Computed values

Sn₂GeSi₉ in No. 156 (-1.2% [0001] uniaxial strain) was studied in SevenNet-l3i5 (machine-learned potential), where its cell volume per atom equals 23 Å³/atom.
β-TaNO (biaxial ε∥ = -2%, (001) plane) was studied in HSE06, where its calculated bandgap energy equals 2.9 eV. Measurements on unstrained TaNO (P21/c) find a band gap of 2.4 eV (powder, metal-loaded photocatalyst).